DFT results

With DFT-PBEsol, we obtain for TiTaNbIr (F-43m) an elastic-constant Debye temperature T$_D$ of 354.5 K.
Calculations on NiAlP (P4/nmm, no. 129) with OFR2 yield an atomic volume of 13.1 Å^3/atom.
Calculations on NiCoTe$_2$O$_2$ (P4mm, no. 99) (under biaxial strain of +2.4% in the (001) plane, other dimensions fixed) with PBEsol+SOC yield a total magnetic moment per atom of 0.13 μ_B/atom.
Calculations on rutile WO$_2$ (biaxially strained by +1% in the (100) plane) with DFT-PBEsol yield a N(E) within ~0.2 eV of E$_F$ of 0.265 states/eV per atom, an intraband plasma frequency ω$_p$ (isotropic average) of 4.242 eV, a bulk resistivity × MFP, directional mean of 15.74 10⁻¹⁶ Ω m², an E$_{strained}$ − E$_{unstrained}$ of 2.534 meV/atom and a mean biaxial stress (tension positive) of 3.672 GPa.
With SevenNet-0 (machine-learned potential), we obtain for Ti2CO (I41/amd) a bulk modulus B of 176 GPa.
Calculations on Al$_3$P$_2$As (P$\bar{4}$m2, no. 115) (at 2 GPa) with DFT-PBEsol yield a lowest optical phonon frequency at Γ (imaginary shown as negative) of 73.13 cm⁻¹, a lattice thermal conductivity (κ$_{xx}$ + κ$_{yy}$ + κ$_{zz}$)/3 at 300 K of 34.16 W/m-K, a κ$_{lat}$ ⊥ c at 300 K of 39.92 W/m-K, a lattice thermal conductivity parallel to c (300 K) of 22.65 W/m-K and an isotopically pure lattice thermal conductivity κ$_{pure}$ at 300 K, averaged over x, y and z of 34.16 W/m-K.
Calculations on Al$_3$CuRh (I4mm, no. 107) (in the unit cell of AgCuAl$_3$) with rev-vdW-DF2 yield a N(E) within ~0.2 eV of E$_F$ of 0.372 states/eV per atom.
With hybrid DFT (HSE06), we obtain for BaSrPdAg (Amm2) (-1% biaxial strain in the (001) plane) (remark: without LO-TO splitting) a maximum zone-center phonon frequency (no LO-TO splitting) of 119 cm⁻¹.